{"compound": "tetragonal Ba3TiSe5", "space_group": "I4/mcm, no. 140", "method": "r2SCAN", "conduction-band effective mass [m₀]": 2.40}
{"compound": "tetragonal Rb2Cd2F4BrCl", "space_group": "I4mm, no. 107", "method": "PBEsol", "conduction-band effective mass [m₀]": 0.42}